We ran DFT-HSE06 on Be4Si2O7(OH)2 (Cmc21) and found that its computed electronic band gap is 7.94 eV.

We ran DFT-r2SCAN on gamma-K₂CO₃ and found that its ω_max(Γ) without LO-TO splitting is 1493 cm-1, its phonon frequency ω of the strongest Raman-active mode with 700 < ω < 1400 cm⁻¹ is 1073 cm-1, its absolute Raman efficiency of the dominant line in the 700–1400 cm⁻¹ window is 24.9 10⁻⁹ per cm and steradian, its total Raman efficiency S_tot in the 700–1400 cm⁻¹ window without LO lines is 25.2 10⁻⁹ per cm and steradian and its integrated intensity of the strongest Raman peak between 700 and 1400 cm⁻¹ relative to the whole spectrum is 24 %.

We ran DFT-HSE06 on NaN₃ (R3̄m) and found that its computed smallest direct gap is 5.92 eV and its ρ is 1.81 g cm⁻³. Experiment gives NaN3 (R-3m) a density of 1.846 g/cm³ (hexagonal, 293 K).

When Y₂Mg₂Ru (I4/mmm) is calculated with r²SCAN+rVV10, the ΔE_f is -0.23 eV atom⁻¹.

When Li2PtSi (P42/mmc) is calculated with DFT-r2SCAN, the magnetic moment is 0.00 μ_B/atom.

We ran r²SCAN+rVV10 on K5NaO2Cl2 (Amm2) and found that its V/N is 24.4 Å^3/atom.

When KMoO2N (Pbcm) is calculated with the Bethe-Salpeter equation (on r²SCAN's bands), the BSE-calculated electron–hole binding energy of the lowest-lying spin-singlet exciton is 0.996 eV, the energy of the first bright exciton relative to the lowest singlet exciton is 15 meV, the energy of the first non-dark singlet exciton relative to the lowest singlet is 15 meV, the total oscillator strength of the lowest bright exciton is 4.41 per nm³, the f_osc (first bright exciton, optimal polarization) is 13.2 per nm³ and the exciton singlet–triplet splitting is 200.1 meV.

We ran DFT-r2SCAN on YRh₂B₂ (I4/mmm) and found that its ΔE_f is -0.75 eV atom⁻¹.

We ran DFT (LDA) on ScZrPt₂ (Fm3̄m) (compare: mixture) and found that its V_LDA is 17.37 Å^3/atom and its LDA-calculated formation enthalpy ΔH_f at 0 K is -1.079 eV atom⁻¹.

We ran r²SCAN+rVV10 on Rb₂LiAlH₆ (R3̄m) and found that its V/N is 13.2 Å^3/atom.

When MgIn2S4 (I-4) is calculated with DFT-r2SCAN, the ΔE_f is -1.01 eV atom⁻¹.

When BiGaO3 (R3c) is calculated with DFT-HSE06, the V/N is 12.2 Å^3/atom.

When ThBi (Cmcm) is calculated with DFT-r2SCAN, the V/N is 33.1 Å^3/atom.

We ran r²SCAN+rVV10 on NaOH (P21/c) and found that its computed electronic band gap is 4.23 eV.

When Ba₂NI (R3̄m) is calculated with DD-r²SCANH with spin-orbit coupling, the DD-r²SCANH E_g(min. direct) − E_g(fundamental) is 0.00 eV.

When LiBeP (P4/nmm) is calculated with DFT-r2SCAN, the high-frequency dielectric constant is 7.49, the min. optical phonon freq. is 206 cm-1, the highest zone-centre vibrational frequency including the LO shift is 638 cm-1 and the in-phase vibration frequency of Li and its periodic replicas is 285 cm-1.